Computed values

Compound  Space group  System  Functional  Result
Cu3Ni  Fm-3m  on the lattice of Cu3Al  MS2  density of states within about 0.2 eV of the Fermi energy 0.466 states/eV per atom; ⟨vF⟩ 5.435 10⁵ m/s; highest spin magnetic moment among all atomic sites 0.000 Bohr magnetons
Mo2TaVC4  R-3m  on the lattice of Ti2TaVC4  PBEsol  density of states within about 0.2 eV of the Fermi energy 0.511 states/eV per atom
orthorhombic RhIr₂Ru₃Mo₂  Amm2, orthorhombic  -  LDA  density of states within about 0.2 eV of the Fermi energy 0.559 states/eV per atom
FeRh2In  P4/mmm  -  TASK  density of states within about 0.2 eV of the Fermi energy 0.569 states/eV per atom; ⟨vF⟩ 3.379 10⁵ m/s; near-EF spin polarization -44.79 %; highest spin magnetic moment among all atomic sites 3.602 Bohr magnetons
rhombohedral Ni₃ZnY₂  R3̄m, rhombohedral  -  rVV10  density of states within about 0.2 eV of the Fermi energy 0.704 states/eV per atom
Ba2ZrNbO6  Fm-3m  -  PBEsol  density of states within about 0.2 eV of the Fermi energy 0.208 states/eV per atom; Hill shear modulus 93.15 GPa; VRH-averaged elastic modulus E 237.2 GPa; single-crystal elastic constant C11 337.3 GPa; single-crystal elastic constant C12 93.09 GPa; single-crystal elastic constant C44 77.63 GPa
C40 VSi2  P6422  -  PBEsol+SOC  density of states within about 0.2 eV of the Fermi energy 0.583 states/eV per atom
CuAl7  P-1  -  PBEsol  density of states within about 0.2 eV of the Fermi energy 0.350 states/eV per atom
orthorhombic Ta₂CSi  Pmn2₁, orthorhombic  -  BLYP  density of states within about 0.2 eV of the Fermi energy 0.331 states/eV per atom
tetragonal TlZr₂  I4/mmm, tetragonal  -  PBEsol  density of states within about 0.2 eV of the Fermi energy 1.003 states/eV per atom; ⟨vF⟩ 3.317 10⁵ m/s; single-crystal elastic constant C11 115.8 GPa; single-crystal elastic constant C12 128.1 GPa; single-crystal elastic constant C13 89.14 GPa; single-crystal elastic constant C33 102.8 GPa
orthorhombic Au₂Pd₃Zr  Cmmm, orthorhombic  +1% isotropic strain within the (001) plane  HSE06  density of states within about 0.2 eV of the Fermi energy 0.275 states/eV per atom; strain-induced change in total energy 2.042 meV atom⁻¹; mean in-plane stress σ∥ (positive = tensile) 1.834 GPa
hexagonal WSc₂B₆  P6/mmm, hexagonal  -  AM05  density of states within about 0.2 eV of the Fermi energy 0.118 states/eV per atom
MgIn3  Pm-3m  -  r2SCAN  density of states within about 0.2 eV of the Fermi energy 0.356 states/eV per atom; ⟨vF⟩ 13.54 10⁵ m/s; Hill shear modulus 9.42 GPa; VRH-averaged elastic modulus E 26.44 GPa; single-crystal elastic constant C11 57.92 GPa; single-crystal elastic constant C12 39.26 GPa
rhombohedral PbGe₃  R3̄m, rhombohedral  -  SOGGA  density of states within about 0.2 eV of the Fermi energy 0.141 states/eV per atom
cubic GaBa₃O  Pm3̄m, cubic  lattice fixed to that of Ca₃GaO  TPSS  density of states within about 0.2 eV of the Fermi energy 0.759 states/eV per atom
LaCuO3  R-3c  -  AM05+U  density of states within about 0.2 eV of the Fermi energy 0.305 states/eV per atom